Computed values

DFT-LDA run on URuGa5 intermetallic [P4/mmm, no. 123], +3.6% shear strain between [110] and [001] (remark: not the ground state) finished: density of states within about 0.2 eV of the Fermi level = 0.916 states/eV per atom, spin polarisation near the Fermi level = -1.09 %, largest spin moment on one atom = 1.091 μB
HSE06+D3 run on 1T-SnSe2, +0.75% biaxial strain in the (10-10) plane finished: lattice constant c = 6.469 Å, density = 5.611 g/cm³, mean distance to the nearest neighbour = 2.695 Å, shortest distance from Sn to its first shell of neighbours = 2.695 Å, longest distance from Sn to its first shell of neighbours = 2.707 Å, strain normal to the (10-10) plane = -0.228 %; vs experimental value: unstrained SnSe2 (P-3m1): c = 6.125 Å (single crystal); unstrained SnSe2 (trigonal, P-3m1): density 6.01 g/cm³
rev-vdW-DF2 run on GaBNP [C2/m, no. 12] finished: formation energy = -0.32 eV per atom
SevenNet-l3i5 (machine-learned potential) run on silver aluminum hydride Ag2AlH5 [P4/mmm, no. 123] (remark: without LO-TO splitting) finished: highest zone-center phonon = 2154 cm⁻¹
WC run on MnPt5Ga4 intermetallic [P4/mmm, no. 123] finished: magnetic moment = 0.41 μB per atom
SevenNet-0 (machine-learned potential) run on DyNaSSe [R3m, no. 160] finished: bulk modulus = 41 GPa
r2SCAN meta-GGA run on Sc2In2N3F3 [C2] finished: formation energy = -2.00 eV per atom
DFT (PBEsol) run on lanthanum gallium oxide LaGaO [P4/nmm, no. 129] finished: formation energy = -2.05 eV per atom
DFT (PBEsol) run on LiRhSi2 [P4/nmm] (remark: doubtful: the cell is unstable against strain in DFT) finished: elastic constant C11 = 98.73 GPa, elastic constant C12 = 124.7 GPa, elastic constant C13 = 67.45 GPa, elastic constant C33 = 257.4 GPa, elastic constant C44 = 34.54 GPa
rSCAN run on hafnium iridium silicide Hf2IrSi2 [P4/mbm, no. 127] finished: density of states within about 0.2 eV of the Fermi level = 0.378 states/eV per atom
DFT (PBEsol) run on chromium tantalum fluoride CrTaF6 [P4/mmm, no. 123], P4/mmm order with 33% unlike pairs finished: density of states within about 0.4 eV of the Fermi level = 0.418 states/eV per atom, spin polarisation near the Fermi level = -4.22 %, largest spin moment on one atom = 3.258 μB, energy relative to the Fm-3m order = 74.28 meV/atom
MACE-MPA-0 (machine-learned potential) run on cobalt germanide Co5Ge [P-3m1, no. 164] (remark: doubtful: the cell is unstable against strain in DFT) finished: elastic constant C44 = 45.79 GPa, Poisson's ratio (Hill average) = 0.403, longitudinal speed of sound in a polycrystal = 5.481 km/s, transverse speed of sound in a polycrystal = 2.213 km/s, elastic Debye temperature = 331.6 K
DFT-LDA run on ordered Si0.375Ge0.625 [P-43m, no. 215] finished: formation energy = 0.02 eV per atom
r2SCAN+rVV10 run on GaBi3S3Te3 [Pm, no. 6], +1.2% biaxial strain in the (001) plane finished: volume = 30.1 Å³ per atom
OFR2 run on hafnium platinum germanide HfPtGe [Pnma, no. 62], on the lattice of WPtGe finished: density of states within about 0.4 eV of the Fermi level = 0.313 states/eV per atom
AM05 run on tungsten oxide W2O5 [C2/c, no. 15], -3% biaxial strain in the (001) plane finished: volume = 11.4 Å³ per atom